First-principles data

HSE predicts that Cd-site La in hawleyite (CdS) (remark: a further charge may be stable; this method missed its lab check) has a most positive thermodynamically stable charge state of 1 e and a lowest stable defect charge state of 0.00 e.
r2SCAN+rVV10 with HSE06 band edges gives Se-site Br in hexagonal CdSe (remark: this method missed its lab check) a most positive thermodynamically stable charge state of 1 e and a lowest stable defect charge state of 0.00 e.
r2SCAN with HSE06 band edges gives interstitial H in MgO in Fm-3m a most positive thermodynamically stable charge state of 1 e and a lowest stable defect charge state of -1 e.
r2SCAN with HSE06 band edges predicts that Ge on Si's site in HfSiO4 in I41/amd has a most positive thermodynamically stable charge state of 0.00 e and a lowest stable defect charge state of -2 e.